Computed values

When a (100)-oriented film of Co3Ga (thickness ~7 Å, In replacing the outermost Ga atoms) is calculated with r2SCAN meta-GGA, the density of states within about 0.2 eV of the Fermi level is 0.647 states/eV per atom, the spin polarisation near the Fermi level is -45.92 % and the largest spin moment on one atom is 1.933 μB. When the (11-20) surface of AgCuAl4 in P3m1 (4.2 Å film) is calculated with DFT (PBEsol) (remark: doubtful: the cells may differ in a second way, such as a distortion that only some of them made, so their differences needn't come from the stated change), the surface energy is 1.18 J/m². When a neutral Ge vacancy (site 2 of 13) in SnGe13 in P1 (28-atom cell, Sn-rich) is calculated with r2SCAN meta-GGA, the defect formation energy is 2.76 eV. We ran PET-OMat-S (machine-learned potential) on a (100)-oriented surface of Ge3LaNi in I4mm, tetragonal (d_slab = 8.7 Å) and found that its surface energy is 0.77 J/m². When SSeSnSr in Cm, monoclinic is calculated with r2SCAN-L, the mean electron mass is 0.22 electron masses. We ran r2SCAN+SOC on the neutral C vacancy (V_C) (next to 6 Nb) in CNbSnTi in P-3m1, trigonal (32 atoms per supercell, pure elements as reference) and found that its defect formation energy is 2.14 eV. When a (11-20)-oriented surface of MgPb3S4 in R-3m, rhombohedral (d_slab = 4.0 Å) is calculated with DFT (PBEsol), the ionization potential is 5.16 eV. When the neutral Ti vacancy (Vac_Ti) (site 3 of 3) in CN4Ti3V2 in I4mm, tetragonal (50-atom supercell) is calculated with HSE06 hybrid DFT, the density of states within about 0.4 eV of the Fermi level is 0.359 states/eV per atom. We ran HSE06 hybrid DFT on CsCu4S3 in P4/mmm and found that its density of states within about 0.4 eV of the Fermi level is 0.354 states/eV per atom. When B4Mo3TaW4 in Amm2, orthorhombic is calculated with DFT (PBEsol) (remark: doubtful: the cell and its end members may not have kept one structure), the energy of mixing from TaWB and MoWB in the P4/mbm structure is -2.683 meV/atom. We ran AK13 on Fe at the Ru position (Fe_Ru) in Ba3NaO6Ru in R-3c, rhombohedral (substituted fraction x = 1/4) (remark: not the ground state) and found that its net spin moment of the cell is 12 μB and its largest spin moment on one atom is 2.636 μB. When Sc at the La position (Sc_La) in orthorhombic lanthanum titanium trioxide (substituted fraction x = 1/8) is calculated with OFR2 (remark: doubtful: it includes the strain energy of another functional's geometry), the substitution energy is 1.48 eV.